First-principles data

## TiAlN2 (I41/amd), He trapped at a vacancy of Ti, He next to 6 N, one Al atom moved from its own site to a site of Ti
DFT (r2SCAN) results
vibrational energy ħω of He in the fixed host (lowest of three modes): 72 meV
vibrational energy ħω of He in the fixed host (middle of three modes): 74 meV
vibrational energy ħω of He in the fixed host (highest of three modes): 81 meV